Task: estimate the derived from Eliashberg theory (on r2SCAN's linear response, with PBEsol's spin-orbit correction) result for Sc5AsTe5 (C2/m).
Answer: thermodynamic critical magnetic field at 0 K 0 mT